DFT results

| Crystal | System | Functional | Remark | Intrinsic coercive field from the path's steepest slope (forward) [MV/cm] | Intrinsic coercive field from the path's steepest slope (backward) [MV/cm] |
|---|---|---|---|---|---|
| wurtzite-type AlN containing 8.33 at.% substitutional phosphorus on an anion basis | stress-free Al48P4N44 supercell, coherent polarization reversal via the layered hexagonal structure | DFT (LDA) | the same calculation in r2SCAN+rVV10 missed its lab check; real films switch at far lower fields | 37.7 | 37.7 |
| polar orthorhombic (Pca21) ZrO2 with Ga on 6.25% of the cation sites and compensating vacancies on 1.56% of the O sites | Zr30Ga2O63 SQS (one configuration), (001) film strained biaxially by +2%, collective polarization reversal, anions crossing the cation planes, Pbcm-mediated | DFT-PBEsol | the same calculation in r2SCAN+rVV10 missed its lab check; real films switch at far lower fields | 15.9 | 14.1 |
| polar orthorhombic (Pca21) HfO2 with In on 6.25% of the cation sites and compensating vacancies on 1.56% of the O sites | (001) film with ε_xx = ε_yy = 0% in the film plane, one Hf30In2O63 SQS supercell, all polar units switched together via the tetragonal phase | r2SCAN+rVV10 | this method missed its lab check; real films switch at far lower fields | 16.0 | 16.2 |
| Y/Cl co-substituted polar orthorhombic ZrO2, Y at 6.25% of the cation sublattice and Cl at 3.12% of the anion sublattice | zero pressure, single Zr30Y2O62Cl2 SQS realization, uniform (no nucleation or domain walls) switching through the tetragonal phase | r2SCAN+rVV10 | this method missed its lab check; real films switch at far lower fields | 12.3 | 9.7 |
| polar orthorhombic (Pca21) ZrO2 with Be on 3.12% of the cation sites and compensating vacancies on 1.56% of the O sites | (001) film, +2% biaxial strain, Zr31BeO63 SQS cell, homogeneous polarization switching with polar and spacer layers interchanged | DFT (LDA) | the same calculation in r2SCAN+rVV10 missed its lab check; real films switch at far lower fields | 37.6 | 21.7 |
| polar orthorhombic (Pca21) Hf0.75Zr0.25O2 with Sc on 12.5% of the cation sites and compensating vacancies on 3.12% of the O sites | zero pressure, single Hf21Zr7Sc4O62 SQS realization, uniform (no nucleation or domain walls) switching through the tetragonal phase | r2SCAN+rVV10 | this method missed its lab check; real films switch at far lower fields | 6.4 | 5.8 |
| wurtzite ZnO with 8.33% Na and 8.33% Y on the cation sublattice | unstressed, one Zn40Na4Y4O48 SQS, uniform polarity inversion across the flat-layer hexagonal state | DFT-PBEsol | the same calculation in r2SCAN+rVV10 missed its lab check; real films switch at far lower fields | 12.4 | 11.8 |
| polar orthorhombic (Pca21) ZrO2 with In on 6.25% of the cation sites and compensating vacancies on 1.56% of the O sites | (001) film, -2% biaxial strain, Zr30In2O63 SQS cell, homogeneous polarization switching with polar and spacer layers interchanged | DFT-r2SCAN | the same calculation in r2SCAN+rVV10 missed its lab check; real films switch at far lower fields | 8.3 | 7.3 |
| wurtzite GaN doped with 33.3% Lu on the cation sites | ε = +1% (biaxial), (0001) film, Ga32Lu16N48 SQS supercell, collective wurtzite-to-wurtzite inversion via the layered-hexagonal geometry | r2SCAN+rVV10 | this method missed its lab check; real films switch at far lower fields | 25.0 | 25.0 |
| polar orthorhombic (Pca21) ZrO2 | (101) film at -2% biaxial strain, uniform polarization reversal through the tetragonal structure | DFT-PBEsol | the same calculation in r2SCAN+rVV10 missed its lab check; real films switch at far lower fields | 9.0 | 9.1 |
| wurtzite AlN with 16.7% Zn and 16.7% Ti on the cation sublattice | ε = 0% (biaxial), (0001) film, Al32Zn8Ti8N48 SQS supercell, collective wurtzite-to-wurtzite inversion via the layered-hexagonal geometry | DFT (LDA) | the same calculation in r2SCAN+rVV10 missed its lab check; real films switch at far lower fields | 26.4 | 25.7 |
| wurtzite ZnO with Ca on 8.33% of the cation sites | (0001) film at 0% biaxial strain, one quasi-random Zn44Ca4O48 cell, uniform polarization reversal through the layered hexagonal structure | r2SCAN+rVV10 | this method missed its lab check; real films switch at far lower fields | 26.1 | 26.1 |